Q: What does B1WC give for Cd2Be2SeTe3 (P3m1)?
A: The calculated band gap is 1.6 eV.

Task: estimate the M06-SX result for PbGe3C2 (P3m1, No. 156) ((11-20)-plane biaxial strain: -2.25%).
Answer: calculated band gap 0.0 eV